formula & symmetry & case & functional & remark & result \\
\hline
Si–O bond cleavage in Si(OH)F$_{2}$-OSiH$_{3}$ (a cluster model of SiO$_{2}$) by HF in aqueous solution & - & explicit solvation by 3 further H2O, 1 mol dm⁻³ etchant, by an associative mechanism & ωB97M-V/SMD//B3LYP-D4 & this method missed its lab check; in ωB97M-V/SMD it lies below a neighboring minimum, so is no barrier from that side & Gibbs free energy change from the isolated reactants to the second transition state (hydrogen transfer) at 25 °C 26.5 kJ mol⁻¹ \\
amorphous In-Ga mixed oxide with a molar In-to-Ga ratio of 3:1 & - & Ga atom (bonded to 4 O; 3.46 Å from the defect) at interstitial H (charge +1; as a hydroxyl; nearest metals In at 2.4 Å, Ga at 2.7 Å, In at 2.7 Å, In at 2.8 Å and In at 2.9 Å) & DFT (r2SCAN) & not checked against measurements; a learned potential made the glass; without the cell's charged background, about 0.2 eV higher per unit of positive charge; with the core hole its sign may differ & Ga 1s binding energy shift without final-state effects, relative to the Ga average in the defect-free film 0.11 eV; defect-induced initial-state shift in the Ga 1s binding energy of the same atom 0.10 eV \\
neutral F atom interacting with a neutral Rh atom in vacuum & - & screened-to-unscreened ratio of the internuclear potential, for the lowest state found & scalar-relativistic r²SCAN & not checked against measurements & V(r)/[Z₁Z₂e²/(4πε₀r)] at a separation of 0.5 Å 0.0689; V(r)/[Z₁Z₂e²/(4πε₀r)] at a separation of 0.6 Å 0.0444; V(r)/[Z₁Z₂e²/(4πε₀r)] at a separation of 0.7 Å 0.0288; V(r)/[Z₁Z₂e²/(4πε₀r)] at a separation of 0.8 Å 0.0191; V(r)/[Z₁Z₂e²/(4πε₀r)] at a separation of 0.9 Å 0.0129; V(r)/[Z₁Z₂e²/(4πε₀r)] at a separation of 1 Å 0.00852 \\
lone copper (Cu) atom on free-standing pristine graphene, lattice stretched 6% in both in-plane directions & - & in its adsorbed configuration & r²SCAN+rVV10 & this method missed its lab check & out-of-plane distance from the centre plane of the sheet 1.97 Å \\
Mo(110) with 5.4×10¹⁴ cm⁻² Cl adsorbed on the terrace & - & etch step *MoOCl3 + *Cl → MoOCl4(g) (the Mo is an adatom, and takes Cl from the terrace), 1.12 nm² slab cell & r²SCAN+rVV10 & not checked against measurements; the saddle may be that of another motion & ΔE‡ 0.89 eV; energy barrier of the back reaction from the adsorbed products 0.07 eV; maximum energy climb along the path through desorption, from any state to a later one 6.34 eV \\
the gas-phase dissociative ionization e⁻ + TaCl4(OH) → TaCl4 + OH⁺ + 2 e⁻ & - & - & B2GP-PLYP-D3(BJ)//ωB97X-D3(BJ) & not checked against measurements & 0 K thermochemical limit for the reaction 17.37 eV \\
aluminium antimonide & F$\bar{4}$3m, #216 & substitutional iron on the aluminum site, each chemical potential set to the energy per atom of the pure element & r²SCAN+rVV10 with HSE06 band edges & not checked against measurements & midgap formation energy 1.76 eV; favoured charge state with the Fermi energy at the middle of the band gap -1 e \\
H-covered Si(111) surface, apart from the reacting sites & - & reaction SiH4(g) → SiH3* + H* (dissociative adsorption) at two neighbouring top atoms (bare Si and bare Si), in-plane supercell area 1.15 nm² & rev-vdW-DF2//r²SCAN+rVV10 & r2SCAN+rVV10 missed its lab check on barriers & activation energy from the adsorbed state -0.03 eV; E$_{TS}$ relative to separated reactants -0.27 eV; activation energy of the reverse reaction 2.24 eV; overall reaction barrier, maximum energy rise from any state to a subsequent state 0.00 eV \\